DFT results

At the GGA-PBEsol level, the (110) surface of Pt3Au (P4/mmm) (7.9 Å film) shows a surface energy of 1.95 J/m2.
According to r2SCAN+rVV10, Ag substituting for Ni in TaNi (P63/mmc) (1 in 18) has a density of states within about 0.4 eV of the Fermi level of 1.010 states/eV per atom.
At the GGA-PBEsol level, a Sb substitutional on Ge (Sb_Ge) (site 1 of 2) in YGe2NbO8 (I-4m2, no. 119) (1 in every 6 substituted) shows a substitution energy of 2.93 eV.
According to r2SCAN+SOC, Ru3Sc4Si(110) surface (P4/mmm, no. 123) (4.6 Å thin film) (remark: doubtful: it includes the strain energy of another functional's geometry) has a surface energy of 1.84 J/m2.
At the WC level, ordered InAs0.2Sb0.8(100) surface (I-4, no. 82) (10.2 Å thin film) (remark: doubtful: the cells may differ in a second way, such as a distortion that only some of them made, so their differences needn't come from the stated change) shows an ionization energy of 4.66 eV.
At the r²SCAN level, a Lu substitutional on Ca (Lu_Ca) in cubic BiAuCa (1 in every 8 substituted) shows a density of states within about 0.4 eV of the Fermi level of 0.217 states/eV per atom.
At the SG4 level, a Lu substitutional on Sc (Lu_Sc) (next to 6 Ga, 2 Mn and 6 Sc) in Ga5MnSc6 (Immm, no. 71) (1 in every 12 substituted) shows a density of states within about 0.4 eV of the Fermi level of 0.434 states/eV per atom.
According to HSE, the (101) surface of YCu4Al2 (I4/mmm) (4.0 Å film) (remark: doubtful: it includes the strain energy of another functional's geometry) has a surface energy of 1.50 J/m2.
At the GGA-PBEsol level, Zn4PdHf(101) surface (P4/mmm, no. 123) (11.5 Å thin film) shows a surface energy of 1.65 J/m2.
At the EAM (force field) level, Al3CuPt (P3m1, no. 156) (remark: doubtful: it relaxed to a cell whose proportions differ from the given one's by over 8%) shows a volume of 15.8 Å³/atom.
According to r²SCAN, NbZrHf2N4 (P-6m2, no. 187) has a density of states within about 0.4 eV of the Fermi level of 0.333 states/eV per atom.
According to r2SCAN+SOC, neutral antisite Hf on the Sc sublattice (Hf_Sc) in Hf5Sc3N8 (R-3m, no. 166) (32-site supercell, all Δμ = 0 relative to the elemental phases) has a formation energy of 0.94 eV.
At the r²SCAN level, WSi2C3 (I-4m2, no. 119) shows a volume of 11.3 Å³/atom.
At the PET-MAD-S 1.6 (machine-learned potential) level, the (11-20) surface of In2Ga3AsSb4 (R3m) (8.8 Å film) shows a surface energy of 0.51 J/m2.
At the HSEsol level, Mn2SrF6(010) surface (C2/m, no. 12) (8.1 Å thin film) (remark: not the ground state) shows an electron affinity of 1.83 eV.
According to OFR2, Al6Cu6Ca (C2/m, no. 12) has a density of states within about 0.4 eV of the Fermi level of 0.281 states/eV per atom.